InS$_2$BrO$_8$ in C2/m, No. 12 was studied in r²SCAN, where its average Bader charge of In equals 2.24 e, its average Bader charge of S equals 4.13 e, its average Bader charge of Br equals 0.45 e and its average Bader charge of O equals -1.37 e. cesium fluorosulfonate in P2$_1$/c, No. 14 was studied in HSE, where its theoretical energy band gap equals 7.42 eV. Sn$_2$AlCa$_3$ in Pnma, No. 62 was studied in r²SCAN, where its shortest Al–Sn bond length equals 2.71 Å, its shortest Ca–Al bond length equals 3.10 Å and its shortest Ca–Sn bond length equals 3.18 Å. Within r²SCAN, GdFeO3-type monostrontium ruthenate is found to have a 4d orbital population per Ru atom (occupied states) of 5.9, a DOS-weighted average of E − E$_F$ over occupied Ru 4d states of -4.15 eV, a 2p orbital population per O atom (occupied states) of 5.0 and a DOS-weighted average of E − E$_F$ over occupied O 2p states of -4.45 eV.